Simulation summary

At the LDA level, LaCaN₄ in No. 5 shows a theoretical VBM–CBM gap of 0.00 eV. At the r2SCAN+SOC level, Ti₃B₂ in No. 127 (on the lattice of V3B2) shows a theoretical VBM–CBM gap of 0.00 eV. At the optB88-vdW level, Sc2InS in R-3m shows a theoretical VBM–CBM gap of 0.00 eV. According to PBEsol+D3(BJ), ScAcTeO₆ in No. 149 (+2% uniaxial strain along [0001]) has a theoretical VBM–CBM gap of 2.99 eV. According to HISS, ordered CGe₀.₅Si₂.₅ in No. 25 has a theoretical VBM–CBM gap of 0.00 eV. At the DD-RSH-CAM level, zinc-blende beryllium selenide in No. 216 shows a theoretical VBM–CBM gap of 3.93 eV. In experiments on it, the band gap is 4.2 eV. At the HSE06 level, PbBa₂SiSe₆ in No. 5 shows a theoretical VBM–CBM gap of 1.15 eV. According to DSH, nitrate of potash in No. 59 has a theoretical VBM–CBM gap of 8.74 eV. At the HSE06 level, dinickel germanide in No. 194 (+2% biaxial strain in the (0001) plane) shows a theoretical VBM–CBM gap of 0.00 eV. According to PBEsol, Rh₂CaO₆ in No. 162 has a theoretical VBM–CBM gap of 0.00 eV. At the r2SCAN+rVV10 level, Ti₃Te in No. 221 shows a theoretical VBM–CBM gap of 0.00 eV. According to HSE06, ZnCuAuAg in No. 47 (on the lattice of RhAuCuZn) has a theoretical VBM–CBM gap of 0.00 eV.